DFT results

| Crystal | Symmetry | Method | Bulk modulus B0 [GPa] |
|---|---|---|---|
| CsDyBeTe3 | No. 63 | r2SCAN+rVV10 | 24 |
| Cd2AsI | No. 122 | r2SCAN+rVV10 | 35 |
| Sc2SnTe4 | No. 12 | DFT (r2SCAN) | 37 |
| CaAlGe2 | No. 164 | DFT (r2SCAN) | 60 |
| Cs2NiCl5 | No. 123 | DFT (r2SCAN) | 14 |
| Sc4AsTe3 | Cmmm | DFT (r2SCAN) | 71 |
| NaZn2InTe4 | No. 82 | r2SCAN+rVV10 | 39 |
| CsDyZnTe3 | No. 63 | r2SCAN+rVV10 | 23 |
| Ca2AsCl | No. 166 | r2SCAN+rVV10 | 38 |
| Mn5O8 | No. 12 | DFT (r2SCAN) | 161 |
| D022-TiGa3 | - | DFT (r2SCAN) | 113 |
| hexagonal YGaO3 | No. 185 | r2SCAN+rVV10 | 178 |